## amorphous carbon hydrogenated to 36 at.% H (model composition C₉₆H₅₄), one Xe atom, at the bottleneck of one cell, ring of 15 C atoms, centered 0.39 Å from the nearest atom of the unperturbed glass, shortest Xe–C distance 2.04 Å
transition-state theory on r2SCAN+rVV10 results
remark: not checked against measurements; the glass is a bond-switching model; the gas is partly an ion, which semilocal DFT favours; uncertain by an order of magnitude or more; a real film may be far more permeable
log₁₀ gas permeability in mol·m/(m²·s·Pa), that cell, dilute limit, 25 °C: -169.8
log₁₀ gas permeability in mol·m/(m²·s·Pa), that cell, dilute limit, 200 °C: -112.5
log₁₀ gas permeability in mol·m/(m²·s·Pa), that cell, dilute limit, 400 °C: -83.5

## amorphous SiO2 of ordinary density, built by bond switching, one CO molecule, at one cell's bottleneck, in a ring of 10 Si and 10 O atoms, centred 2.5 Å from the nearest atom of the undisturbed glass, closest contact O to O 2.68 Å
transition-state theory on r2SCAN+rVV10 results
remark: not checked against measurements; the glass is a bond-switching model; uncertain by an order of magnitude or more; a real film may be far more permeable
log₁₀ gas permeability in mol·m/(m²·s·Pa), that cell, dilute limit, 25 °C: -19.8
log₁₀ gas permeability in mol·m/(m²·s·Pa), that cell, dilute limit, 200 °C: -18.0
log₁₀ gas permeability in mol·m/(m²·s·Pa), that cell, dilute limit, 400 °C: -17.1
log₁₀ gas permeability in mol·m/(m²·s·Pa), that cell, dilute limit, 900 °C: -16.0

## carbon-doped oxide (SiCOH) with one CH3 for every three Si (amorphous Si₃₀C₁₀O₅₅H₃₀ model), one HF molecule
transition-state theory on PBE0-D3(BJ) on r2SCAN+rVV10 geometries results
remark: not checked against measurements; the glass is a bond-switching model; uncertain by an order of magnitude or more; a real film may be far more permeable; in some cells a lower path may be missing, or the gas only turns or shifts at the saddle
log10 of the permeation coefficient in mol/(m·s·Pa) (low-pressure limit, 200 °C, median of 5 cells): -12.9
log10 of the permeation coefficient in mol/(m·s·Pa) (low-pressure limit, 400 °C, median of 5 cells): -13.0

## Si₂₈B₆P₄O₇₅ model of BPSG with three B and two P for every 14 Si, one Kr atom
transition-state theory on rev-vdW-DF2 on r2SCAN+rVV10 geometries results
remark: not checked against measurements; the glass is a bond-switching model; uncertain by an order of magnitude or more; a real film may be far more permeable; in some cells counted from a lower form of the glass
log10 of the permeation coefficient in mol/(m·s·Pa) (low-pressure limit, 25 °C, median of 5 cells): -41.4
log10 of the permeation coefficient in mol/(m·s·Pa) (low-pressure limit, 200 °C, median of 5 cells): -31.4
log10 of the permeation coefficient in mol/(m·s·Pa) (low-pressure limit, 400 °C, median of 5 cells): -26.3
log10 of the permeation coefficient in mol/(m·s·Pa) (low-pressure limit, 900 °C, median of 5 cells): -21.1

## low-k organosilicate glass (SiCOH) with a 2:3 CH3:Si ratio (Si₂₇C₁₈O₄₅H₅₄ supercell), one HCl molecule, diffusion bottleneck in a single cell, its center 1.96 Å from the closest atom of the guest-free glass, closest contact d(H–O) = 1.91 Å
transition-state theory on r2SCAN+rVV10 results
remark: not checked against measurements; the glass is a bond-switching model; may hold only below about 10^5 Pa; a lower path may be missing; uncertain by an order of magnitude or more; a real film may be far more permeable
log₁₀ gas permeability in mol·m/(m²·s·Pa), that cell, dilute limit, 25 °C: -13.0

## amorphous SiOₓ with x = 1.5 (modelled as Si44O66), one H2O molecule
transition-state theory on PBE0-D3(BJ) on r2SCAN+rVV10 geometries results
remark: not checked against measurements; the glass is a bond-switching model; uncertain by an order of magnitude or more; a real film may be far more permeable
log10 of the permeation coefficient in mol/(m·s·Pa) (low-pressure limit, 200 °C, median of 5 cells): -20.2
log10 of the permeation coefficient in mol/(m·s·Pa) (low-pressure limit, 400 °C, median of 5 cells): -18.9
log10 of the permeation coefficient in mol/(m·s·Pa) (low-pressure limit, 900 °C, median of 5 cells): -17.5

## amorphous SiO₂ network averaging 1/6 OH group per Si atom (model stoichiometry Si₃₆O₇₅H₆), one NH3 molecule, closest guest–host pair H···O at 1.88 Å, in one cell's bottleneck, bounded by a ring of 9 Si plus 9 O and centred 1.73 Å from the nearest atom of the glass without the guest
transition-state theory on r2SCAN+rVV10 results
remark: not checked against measurements; the glass is a bond-switching model; uncertain by an order of magnitude or more; a real film may be far more permeable
log₁₀ gas permeability in mol·m/(m²·s·Pa), that cell, dilute limit, 200 °C: -20.0
log₁₀ gas permeability in mol·m/(m²·s·Pa), that cell, dilute limit, 400 °C: -18.9

## amorphous TiO2, one Ar atom
transition-state theory on PBE0-D3(BJ) on r2SCAN+rVV10 geometries results
remark: not checked against measurements; a learned potential made the glass; uncertain by an order of magnitude or more; a real film may be far more permeable; in some cells the gas only turns or shifts at the saddle, or the barrier is only a lower bound for its path, or a lower path may be missing, or what the saddle joins is unconfirmed, or the top is approximate, as no saddle converged
log10 of the permeation coefficient in mol/(m·s·Pa) (low-pressure limit, 25 °C, median of 5 cells): -83.4
log10 of the permeation coefficient in mol/(m·s·Pa) (low-pressure limit, 200 °C, median of 5 cells): -57.8
log10 of the permeation coefficient in mol/(m·s·Pa) (low-pressure limit, 400 °C, median of 5 cells): -44.8

## amorphous silicon oxycarbide with 9% C and no H (modelled as Si42C10O64), one NO molecule, at one cell's bottleneck, in a ring of 10 Si, 1 C and 9 O atoms, centred 2.35 Å from the nearest atom of the undisturbed glass, closest contact N to O 2.46 Å
transition-state theory on r2SCAN+rVV10 results
remark: not checked against measurements; the glass is a bond-switching model; the search can miss sites where the gas takes an electron or reacts; uncertain by an order of magnitude or more; a real film may be far more permeable
log₁₀ gas permeability in mol·m/(m²·s·Pa), that cell, dilute limit, 25 °C: -20.8
log₁₀ gas permeability in mol·m/(m²·s·Pa), that cell, dilute limit, 200 °C: -18.8
log₁₀ gas permeability in mol·m/(m²·s·Pa), that cell, dilute limit, 400 °C: -17.7
log₁₀ gas permeability in mol·m/(m²·s·Pa), that cell, dilute limit, 900 °C: -16.5

## organosilicate glass (SiCOH) with 25% of the bridging O atoms replaced by CH₂ (Si₃₂C₁₆O₄₈H₃₂ supercell), one NO molecule, at the bottleneck of one cell, ring of 10 Si, 3 C and 7 O atoms, centered 1.62 Å from the nearest atom of the unperturbed glass, shortest contact O–H 2.10 Å
transition-state theory on r2SCAN+rVV10 results
remark: not checked against measurements; the glass is a bond-switching model; the search can miss sites where the gas takes an electron or reacts; uncertain by an order of magnitude or more; a real film may be far more permeable
log₁₀ gas permeability in mol·m/(m²·s·Pa), that cell, dilute limit, 25 °C: -25.9
log₁₀ gas permeability in mol·m/(m²·s·Pa), that cell, dilute limit, 200 °C: -22.1
log₁₀ gas permeability in mol·m/(m²·s·Pa), that cell, dilute limit, 400 °C: -20.0

## hydrogenated silicon nitride glass (SiN:H, H atomic fraction 20%) represented by Si₄₄N₆₂H₂₆, one H2O molecule
transition-state theory on r2SCAN+rVV10 results
remark: not checked against measurements; the glass is a bond-switching model; for the intact gas, which may also react with the glass; may be too low, as a cell with no path isn't counted; uncertain by an order of magnitude or more; a real film may be far more permeable; in some cells the gas reacts beyond the saddle
log10 of the permeation coefficient in mol/(m·s·Pa) (low-pressure limit, 200 °C, median of 4 cells): -30.1
log10 of the permeation coefficient in mol/(m·s·Pa) (low-pressure limit, 400 °C, median of 4 cells): -25.8

## Si₃₂P₄O₇₄ supercell representing PSG with Si/P = 8, one Ne atom
transition-state theory on r2SCAN+rVV10 results
remark: not checked against measurements; the glass is a bond-switching model; uncertain by an order of magnitude or more; a real film may be far more permeable; in some cells the top is approximate, as no saddle converged
log10 of the permeation coefficient in mol/(m·s·Pa) (low-pressure limit, 25 °C, median of 5 cells): -18.7
log10 of the permeation coefficient in mol/(m·s·Pa) (low-pressure limit, 200 °C, median of 5 cells): -16.9
log10 of the permeation coefficient in mol/(m·s·Pa) (low-pressure limit, 400 °C, median of 5 cells): -15.9
log10 of the permeation coefficient in mol/(m·s·Pa) (low-pressure limit, 900 °C, median of 5 cells): -14.9

## fluorosilicate glass (SiOF) with 7% F (modelled as Si36F8O68), one Ar atom, at one cell's bottleneck, centred 2.44 Å from the nearest atom of the undisturbed glass, closest contact Ar to F 2.76 Å
transition-state theory on r2SCAN+rVV10 results
remark: not checked against measurements; the glass is a bond-switching model; may hold only below about 10^5 Pa; uncertain by an order of magnitude or more; a real film may be far more permeable
log₁₀ gas permeability in mol·m/(m²·s·Pa), that cell, dilute limit, 25 °C: -18.7

## hydrogenated amorphous silicon carbonitride (SiCN:H) with 39% H (modelled as Si36N22C28H54), one CO2 molecule
transition-state theory on r2SCAN on r2SCAN+rVV10 geometries results
remark: not checked against measurements; the glass is a bond-switching model; may hold only below about 10^4 Pa; for the intact gas, which may also react with the glass; uncertain by an order of magnitude or more; a real film may be far more permeable; in some cells the top is approximate, as no saddle converged
log10 of the permeation coefficient in mol/(m·s·Pa) (low-pressure limit, 25 °C, median of 5 cells): -24.1

## a-SiOCN (11 at.% H, Si₄₀O₄₀N₁₈C₁₀H₁₄ supercell), one Xe atom
transition-state theory on r2SCAN+rVV10 results
remark: not checked against measurements; the glass is a bond-switching model; may hold only below about 10^4 Pa; uncertain by an order of magnitude or more; a real film may be far more permeable
log10 of the permeation coefficient in mol/(m·s·Pa) (low-pressure limit, 25 °C, median of 5 cells): -55.5

## amorphous Si₄₆N₃₂C₂₆H₂₈ (SiCN:H, [H] = 21 at.%), one CO2 molecule
transition-state theory on r2SCAN on r2SCAN+rVV10 geometries results
remark: not checked against measurements; the glass is a bond-switching model; for the intact gas, which may also react with the glass; may be too low, as a cell with no path isn't counted; uncertain by an order of magnitude or more; a real film may be far more permeable; in some cells the gas reacts beyond the saddle
log10 of the permeation coefficient in mol/(m·s·Pa) (low-pressure limit, 25 °C, median of 2 cells): -43.9
log10 of the permeation coefficient in mol/(m·s·Pa) (low-pressure limit, 200 °C, median of 2 cells): -33.5
log10 of the permeation coefficient in mol/(m·s·Pa) (low-pressure limit, 400 °C, median of 2 cells): -28.2

## Si₂₂C₂₂O₃₃H₆₆ model of organosilicate glass (SiCOH) with a methyl-to-silicon ratio of 1, one Ne atom, diffusion bottleneck in a single cell, its center 1.56 Å from the closest atom of the guest-free glass, closest contact d(Ne–H) = 2.48 Å
transition-state theory on r2SCAN+rVV10 results
remark: not checked against measurements; the glass is a bond-switching model; uncertain by an order of magnitude or more; a real film may be far more permeable
log₁₀ gas permeability in mol·m/(m²·s·Pa), that cell, dilute limit, 25 °C: -13.7
log₁₀ gas permeability in mol·m/(m²·s·Pa), that cell, dilute limit, 200 °C: -13.5
log₁₀ gas permeability in mol·m/(m²·s·Pa), that cell, dilute limit, 400 °C: -13.4

## amorphous BN with sp² bonding, one N2 molecule, at one cell's bottleneck, in a ring of 5 B and 5 N atoms, centred 1.93 Å from the nearest atom of the undisturbed glass, closest contact N to B 1.95 Å
transition-state theory on r2SCAN+rVV10 results
remark: not checked against measurements; the glass is a bond-switching model; for the intact gas, which may also react with the glass; uncertain by an order of magnitude or more; a real film may be far more permeable
log₁₀ gas permeability in mol·m/(m²·s·Pa), that cell, dilute limit, 25 °C: -110.6
log₁₀ gas permeability in mol·m/(m²·s·Pa), that cell, dilute limit, 200 °C: -75.7
log₁₀ gas permeability in mol·m/(m²·s·Pa), that cell, dilute limit, 400 °C: -58.1

## Al₂SiO₅ in the amorphous state, one Ar atom, at the bottleneck of one simulation cell, within a ring of 4 Al, 2 Si and 6 O, centered 1.96 Å from the nearest atom of the unperturbed glass, shortest contact Ar···O 2.55 Å
transition-state theory on r2SCAN+rVV10 results
remark: not checked against measurements; a learned potential made the glass; bonds of the glass change; uncertain by an order of magnitude or more; a real film may be far more permeable
log₁₀ gas permeability in mol·m/(m²·s·Pa), that cell, dilute limit, 25 °C: -60.2
log₁₀ gas permeability in mol·m/(m²·s·Pa), that cell, dilute limit, 200 °C: -43.1
log₁₀ gas permeability in mol·m/(m²·s·Pa), that cell, dilute limit, 400 °C: -34.5
log₁₀ gas permeability in mol·m/(m²·s·Pa), that cell, dilute limit, 900 °C: -25.7

## InGaZnO₄ in the amorphous state, one H2 molecule
transition-state theory on r2SCAN on r2SCAN+rVV10 geometries results
remark: not checked against measurements; a learned potential made the glass; for the intact gas, which may also react with the glass; uncertain by an order of magnitude or more; a real film may be far more permeable; in some cells a lower path may be missing, or the gas reacts beyond the saddle
log10 of the permeation coefficient in mol/(m·s·Pa) (low-pressure limit, 25 °C, median of 5 cells): -47.2
log10 of the permeation coefficient in mol/(m·s·Pa) (low-pressure limit, 200 °C, median of 5 cells): -34.9
log10 of the permeation coefficient in mol/(m·s·Pa) (low-pressure limit, 400 °C, median of 5 cells): -28.6

## a-SiBCN (8 at.% H, Si₂₈B₂₄N₅₄C₈H₁₀ supercell), one HF molecule
transition-state theory on r2SCAN+rVV10 results
remark: not checked against measurements; the glass is a bond-switching model; may hold only below about 10^-2 Pa; for the intact gas, which may also react with the glass; may be too low, as a cell with no path isn't counted; uncertain by an order of magnitude or more; a real film may be far more permeable; in some cells the gas reacts beyond the saddle
log10 of the permeation coefficient in mol/(m·s·Pa) (low-pressure limit, 25 °C, median of 3 cells): -13.2

## amorphous MgSiO3, one H2 molecule, at one cell's bottleneck, in a ring of 3 Mg, 3 Si and 6 O atoms, centred 1.1 Å from the nearest atom of the undisturbed glass, closest contact H to O 1.69 Å
transition-state theory on r2SCAN+rVV10 results
remark: not checked against measurements; a learned potential made the glass; bonds of the glass change; uncertain by an order of magnitude or more; a real film may be far more permeable
log₁₀ gas permeability in mol·m/(m²·s·Pa), that cell, dilute limit, 25 °C: -37.8
log₁₀ gas permeability in mol·m/(m²·s·Pa), that cell, dilute limit, 200 °C: -28.8
log₁₀ gas permeability in mol·m/(m²·s·Pa), that cell, dilute limit, 400 °C: -24.3
log₁₀ gas permeability in mol·m/(m²·s·Pa), that cell, dilute limit, 900 °C: -19.6

## TiSi₂O₆ in the amorphous state, one H2 molecule
transition-state theory on rev-vdW-DF2 on r2SCAN+rVV10 geometries results
remark: not checked against measurements; a learned potential made the glass; uncertain by an order of magnitude or more; a real film may be far more permeable
log10 of the permeation coefficient in mol/(m·s·Pa) (low-pressure limit, 25 °C, median of 5 cells): -21.9
log10 of the permeation coefficient in mol/(m·s·Pa) (low-pressure limit, 200 °C, median of 5 cells): -18.6
log10 of the permeation coefficient in mol/(m·s·Pa) (low-pressure limit, 400 °C, median of 5 cells): -16.9
log10 of the permeation coefficient in mol/(m·s·Pa) (low-pressure limit, 900 °C, median of 5 cells): -15.1

## Si₃N₄ in the amorphous state, one He atom
transition-state theory on r2SCAN on r2SCAN+rVV10 geometries results
remark: not checked against measurements; a learned potential made the glass; uncertain by an order of magnitude or more; a real film may be far more permeable
log10 of the permeation coefficient in mol/(m·s·Pa) (low-pressure limit, 25 °C, median of 5 cells): -52.7
log10 of the permeation coefficient in mol/(m·s·Pa) (low-pressure limit, 200 °C, median of 5 cells): -38.2
log10 of the permeation coefficient in mol/(m·s·Pa) (low-pressure limit, 400 °C, median of 5 cells): -30.9
log10 of the permeation coefficient in mol/(m·s·Pa) (low-pressure limit, 900 °C, median of 5 cells): -23.5

## amorphous SiC:H dielectric whose H atomic fraction is 42% (represented by Si₄₀C₄₄H₆₀), one CH4 molecule
transition-state theory on r2SCAN on r2SCAN+rVV10 geometries results
remark: not checked against measurements; the glass is a bond-switching model; uncertain by an order of magnitude or more; a real film may be far more permeable; in some cells a lower path may be missing
log10 of the permeation coefficient in mol/(m·s·Pa) (low-pressure limit, 25 °C, median of 5 cells): -64.9
log10 of the permeation coefficient in mol/(m·s·Pa) (low-pressure limit, 200 °C, median of 5 cells): -46.6
log10 of the permeation coefficient in mol/(m·s·Pa) (low-pressure limit, 400 °C, median of 5 cells): -37.3

## amorphous HfO2, one He atom, at one cell's bottleneck, in a ring of 4 Hf and 4 O atoms, centred 1.38 Å from the nearest atom of the undisturbed glass, closest contact He to O 1.94 Å
transition-state theory on r2SCAN+rVV10 results
remark: not checked against measurements; a learned potential made the glass; bonds of the glass change; uncertain by an order of magnitude or more; a real film may be far more permeable
log₁₀ gas permeability in mol·m/(m²·s·Pa), that cell, dilute limit, 25 °C: -52.5
log₁₀ gas permeability in mol·m/(m²·s·Pa), that cell, dilute limit, 200 °C: -38.0
log₁₀ gas permeability in mol·m/(m²·s·Pa), that cell, dilute limit, 400 °C: -30.8

## Ta₂O₅ in the amorphous state, one He atom
transition-state theory on rev-vdW-DF2 on r2SCAN+rVV10 geometries results
remark: not checked against measurements; a learned potential made the glass; uncertain by an order of magnitude or more; a real film may be far more permeable; in some cells the barrier is only a lower bound for its path
log10 of the permeation coefficient in mol/(m·s·Pa) (low-pressure limit, 25 °C, median of 5 cells): -29.2
log10 of the permeation coefficient in mol/(m·s·Pa) (low-pressure limit, 200 °C, median of 5 cells): -23.3
log10 of the permeation coefficient in mol/(m·s·Pa) (low-pressure limit, 400 °C, median of 5 cells): -20.4